r2SCAN+rVV10 predicts that LiAsO2 (P21/c) has a nearest-neighbour As–O distance of 1.71 angstrom and a nearest-neighbour Li–O distance of 1.92 angstrom.

r²SCAN gives Fe3IrAl4 (Pmmm) a nearest-neighbour Fe–Al distance of 2.54 angstrom and a nearest-neighbour Ir–Al distance of 2.55 angstrom.

r2SCAN+rVV10 predicts that Rb2CaH2Cl2 (I4/mmm) has a nearest-neighbour Ca–H distance of 2.29 angstrom, a nearest-neighbour Ca–Cl distance of 2.72 angstrom and a nearest-neighbour Rb–H distance of 3.23 angstrom.

r²SCAN gives Ti2RhIr5 (Pbam) a NN Ir–Ir separation of 2.71 angstrom, a nearest-neighbour Ti–Ir distance of 2.71 angstrom and a nearest-neighbour Ti–Rh distance of 2.72 angstrom.

r²SCAN gives LaNi5In (P63/mmc) a NN Ni–Ni separation of 2.43 angstrom, a nearest-neighbour Ni–In distance of 2.67 angstrom and a nearest-neighbour La–Ni distance of 2.84 angstrom.

r²SCAN predicts that LiVOF4 (P21/c) has a nearest-neighbour V–O distance of 1.57 angstrom, a nearest-neighbour V–F distance of 1.78 angstrom and a nearest-neighbour Li–F distance of 1.96 angstrom.

r²SCAN gives Y3Si2S8Br (C2/c) a nearest-neighbour Si–S distance of 2.11 angstrom, a nearest-neighbour Y–Br distance of 2.78 angstrom and a nearest-neighbour Y–S distance of 2.84 angstrom.

r2SCAN+rVV10 gives CuCd2Cl6 (C2/m) a nearest-neighbour Cu–Cl distance of 2.28 angstrom and a nearest-neighbour Cd–Cl distance of 2.54 angstrom.

r²SCAN predicts that BaAu6Ge3 (R3) has a nearest-neighbour Au–Ge distance of 2.47 angstrom and a nearest-neighbour Ba–Ge distance of 3.18 angstrom.

r²SCAN predicts that La2CoSi (P21/m) has a nearest-neighbour Co–Si distance of 2.33 angstrom and a nearest-neighbour La–Co distance of 2.67 angstrom.

r²SCAN gives Ti2V2Mo (C2/m) a nearest-neighbour V–Mo distance of 2.57 angstrom and a nearest-neighbour Ti–Mo distance of 2.71 angstrom.

r2SCAN+U+rVV10 gives V3OF11 (P21) a nearest-neighbour V–O distance of 1.60 angstrom and a nearest-neighbour V–F distance of 1.73 angstrom.